First-principles data

Q: What does r2SCAN give for ordered Sr0.5Ba0.5O2 [C2] (on the lattice of SrCaO4)?
A: The mean distance from the Ba site to its 8 nearest neighbours is 2.633 Å.